Calculated properties

## MgCdZnTe3 [R3m]
PBEsol results
elastic Debye temperature: 178.9 K

## RbBe4As3 [P4/mmm]
PBEsol results
elastic Debye temperature: 364.9 K

## Pb2WO5 [C2/c]
PBEsol results
elastic Debye temperature: 260.1 K

## Rb4Se3S [P3m1]
LDA results
elastic Debye temperature: 160.2 K